Simulation summary

Task: estimate the B3LYP-D4/C-PCM result for the first transition state in the aqueous oxidation of the Si-Ge bond of Si(GeH3)(OH)2-GeH3 (a cluster model of SiGe) by HOCl (3 further explicit waters, etchant at 1 mol/L, multistep oxidation; at this point: Si-O forms and H transfer).
Answer: internuclear distance of the scissile Si–Ge bond to the leaving group 2.408 Å, imaginary frequency (absolute value) 350 1/cm, bond-forming Si–O distance 2.208 Å and angle between the incoming and leaving groups at the reaction center 81 °

Task: estimate the B3LYP-D4/C-PCM result for the first transition state in the aqueous cleavage of the Si-Ge bond of Si(OSiH3)3-GeH3 (a cluster model of SiGe under its native oxide) by water (3 further explicit waters, in pure water, associative path; at this point: Si-O forms).
Answer: internuclear distance of the scissile Si–Ge bond to the leaving group 2.384 Å, imaginary frequency (absolute value) 66 1/cm, bond-forming Si–O distance 2.238 Å and angle between the incoming and leaving groups at the reaction center 86 °